First-principles data

Cu4Zn (I4/m, tetragonal), Au on the Zn site (AuZn), 16.7% Au substitution / DFT-PBE / lattice constant a: 5.801 Å / lattice constant c: 3.731 Å / mean distance from the doped site to its 12 nearest neighbours: 2.654 Å / change in volume per atom: 1.290 %
CdInGaO4 (Imma, orthorhombic), neutral O vacancy (VO) (next to 1 Cd, 1 Ga and 2 In), 28-atom host supercell, chemical potentials taken from the elemental phases / DFT-PBE / defect formation energy: 3.35 eV
Cd6MgSeTe6 (Cm, monoclinic) / DFT-PBE / lattice constant a: 20.12 Å / lattice constant b: 4.633 Å / lattice constant c: 11.33 Å / β of the conventional cell: 111.9 °
Hg2ZnTe3 (C2), In substituting for Hg, 1 in 8 / MACE-MPA-0+D3(BJ) (machine-learned potential) / substitution energy: -0.43 eV
BN (P-6m2, hexagonal), S on the N site (SN) (site 1 of 2), 1 of 18 replaced / rev-vdW-DF2 / net spin moment of the cell: 1 μB
rock-salt CaS (Fm-3m), (001) surface, 8.5 Å film / DFT-PBE / surface energy: 0.48 J/m²
WMoS3Se (Pm) / PBE+D3(BJ) (remark: doubtful) / mean electron mass: 0.57 electron masses
Te2Se (P1) / DFT (LDA) / density: 6.642 g/cm³ / mean distance to the nearest neighbour: 2.702 Å / mean distance from Te to its 2 nearest neighbours: 2.791 Å / mean distance from Se to its 2 nearest neighbours: 2.703 Å
AlB2P2As (Imm2, orthorhombic), Sn on the Al site (SnAl), 1 of 5 replaced / DFT-PBEsol / substitution energy: 1.97 eV
SnSb2Se2Te2 (R-3m, rhombohedral), Ga on the Sn site (GaSn), 1 of 4 replaced / DFT-r2SCAN / density of states within about 0.4 eV of the Fermi level: 0.452 states/eV per atom
Ga2TeSe (R3m, rhombohedral), two-dimensional (2D) nanosheet, 1 ML / HSE06@PBE (remark: doubtful) / ionization potential: 5.43 eV
Ag (Fm-3m, cubic), substitutional Li (LiAg), 6.25% Li substitution / DFT-PBE / density of states within about 0.4 eV of the Fermi level: 0.260 states/eV per atom
TiMnO3 (R3c), neutral Mn vacancy, 40-atom cell / DFT-PBE / net spin moment of the cell: 3 μB / largest spin moment on one atom: 4.534 μB
BiAsN2F2 (C2/c, monoclinic) / PBE+D3(BJ) / mean spacing of the layers: 6.081 Å
TiMoS2Te2 (P-6m2), Nb substituting for Mo, 11.1% Nb / PBE+D3(BJ) / lattice constant a: 3.401 Å / lattice constant c: 12.45 Å / mean distance from the doped site to its 6 nearest neighbours: 2.750 Å / change in volume per atom: 0.279 %
CoNiSi4 (Pmmn), (100) surface, 3.8 Å film / DFT-PBEsol / calculated band gap: 0.00 eV
TiSnS2Se2 (P2/m, monoclinic), two-dimensional (2D) nanosheet, 1 ML / PET-OMAD-S (machine-learned potential) (remark: doubtful: it includes the strain energy of another functional's geometry) / energy of formation: -0.75 eV per atom
ThAgPO (1 0 0) surface (P4/nmm, tetragonal), 5.9 Å thick / DFT-r2SCAN / surface energy: 1.58 J/m²
Mn4Co2CuAuAl8 (Fmmm) / PET-OMat-S (machine-learned potential) / shear modulus (Hill average): 68.27 GPa / Young's modulus (Hill average): 176.1 GPa / highest zone-centre vibration of the computed cell: 379.0 cm⁻¹ / energy of mixing from Mn2CoAuAl4 and Mn2CoCuAl4 in the Pmmm structure: -0.881 meV/atom
Al7P3As4 (C2, monoclinic) / DFT-PBE / volume: 22.3 Å³ per atom
CaHfPt2 (Amm2, orthorhombic) / DFT (LDA) / density of states within about 0.2 eV of the Fermi level: 0.509 states/eV per atom / mean Fermi velocity: 4.616 10⁵ m/s
Pt2Ni2SiGe3 (I4mm, tetragonal) / DFT-PBEsol / energy of formation: -0.37 eV per atom
CrOCl, Ni on the Cr site (NiCr) in a sheet, 1 of 8 replaced / DFT-r2SCAN (remark: doubtful) / net spin moment of the cell: 22 μB
MgZnGa4O8 (F-43m, cubic) / mBJ (remark: doubtful) / hole mass (harmonic mean over directions): 1.481 m_e